Computed values

Sb2SiO5 (space group #36) | r2SCAN, averaged at 300 K | direction-averaged hole mass 3.64 m0
SnIrLa (space group #189) | r²SCAN | atomic volume 23 Å3/atom
Pt7Pr5Sr2 (space group #62) | r2SCAN+rVV10 | ΔE_f -1.1 eV/atom
rhombohedral Sb2Te3 (space group #166), temperature: 600 | a constant relaxation time in r2SCAN with spin-orbit coupling | S (undoped, T = 600 K) 72 uV/K
PtCeN (space group #129) | r²SCAN | density 10.44 g/cc | energy relative to competing phases 159 meV/atom | cohesive energy per atom 5.96 eV/atom | density of states at the Fermi level 0.20 per eV per atom
Ag2GeS3 (space group #36) | r2SCAN, of the electrons alone, at long wavelengths | birefringence 0.146 | index of refraction 2.688
AgGeBr3 (space group #161) | HSE | theoretical band gap 2.7 eV
GaLiCl4 (space group #14) | r2SCAN+D4 | magnetic moment per atom 0.0 μB/atom
CH3NH3SnCl3 (space group #6) | r2SCAN+rVV10 | density 2.40 g/cc | energy relative to competing phases 44 meV/atom | cohesive energy per atom 3.49 eV/atom
WTa2Si6 (space group #21) | rev-vdW-DF2 | atomic volume 14 Å3/atom
Zn3SrO4 (space group #186) | r²SCAN | density 5.26 g/cc | cohesive energy per atom 4.10 eV/atom
ScMg2SbO6 (space group #146) | G0W0 with spin-orbit coupling | theoretical band gap 6.3 eV